{"formula": "BaZnO2 (barium zincate)", "sg": "Pnma, #62", "case": "(100) facet, 6.0 Å film", "xc": "GGA-PBEsol", "ionisation energy [eV]": 3.32}
{"formula": "Rb4SSe", "sg": "P4/mmm, #123", "case": "(101) facet, 9.0 Å film", "xc": "HISS", "ionisation energy [eV]": 3.67}
{"formula": "Cd4HgSe5", "sg": "R3m, #160", "case": "(11-20) facet, 4.3 Å film", "xc": "HSE", "ionisation energy [eV]": 6.19}
{"formula": "ZnO2", "sg": "Pa-3", "case": "(001) surface, 9.8 Å film", "xc": "TM", "ionisation energy [eV]": 5.13}
{"formula": "KAsF6 (potassium hexafluoroarsenate)", "sg": "C2/m, #12", "case": "(010) facet, 15.4 Å film", "xc": "r2SCAN+D4", "ionisation energy [eV]": 9.99}
{"formula": "Cd2OS", "sg": "Cmc21, #36", "case": "(110) facet, 10.5 Å film", "xc": "GGA-PBEsol", "remark": "doubtful: the cells may differ in a second way, such as a distortion that only some of them made, so their differences needn't come from the stated change", "ionisation energy [eV]": 5.72}
{"formula": "Hf5Se6Te4", "sg": "Cm, #8", "case": "freestanding sheet, 1 layer", "xc": "HSE06+D3(BJ)", "remark": "doubtful: this k-mesh is coarse for a metal", "ionisation energy [eV]": 5.21}
{"formula": "K2CaBr4", "case": "film with its surfaces parallel to the (100) planes, about 12 Å thick (on the ordered crystal's own axes)", "xc": "HSE", "ionisation energy [eV]": 6.84}
{"formula": "Sr2Au2PAs", "sg": "P-6m2, #187", "case": "(11-20) facet, 4.4 Å film", "xc": "GGA-PBEsol", "ionisation energy [eV]": 3.66}
{"formula": "M-type gadolinium tantalate", "sg": "C2/c, #15", "case": "(010) facet, 5.5 Å film", "xc": "HSE12", "ionisation energy [eV]": 8.37}
{"formula": "Ca2MgO3", "sg": "P-3m1", "case": "(11-20) surface, 4.9 Å film", "xc": "LDA", "ionisation energy [eV]": 3.52}
{"formula": "Pt3TeS2Se3", "sg": "Cm, #8", "case": "freestanding sheet, 3 layers", "xc": "r2SCAN+D3(BJ)", "remark": "doubtful", "ionisation energy [eV]": 4.74}
{"formula": "MnS6F2", "sg": "C2/m, #12", "case": "freestanding sheet, 2 layers", "xc": "r2SCAN+D3(BJ)", "remark": "not the ground state", "ionisation energy [eV]": 5.51}
{"formula": "Rb2CrCl4 (rubidium tetrachlorochromate(II))", "sg": "I4/mmm, #139", "case": "(100) facet, 9.9 Å film", "xc": "HSE", "ionisation energy [eV]": 3.61}
{"formula": "CsIBr2 (cesium dibromoiodide)", "sg": "R-3m, #166", "case": "(11-20) facet, 6.4 Å film", "xc": "r2SCAN+SOC", "ionisation energy [eV]": 6.29}
{"formula": "MgCd4Se2Te3", "sg": "R3m", "case": "(11-20) surface, 4.5 Å film", "xc": "r²SCAN", "ionisation energy [eV]": 5.88}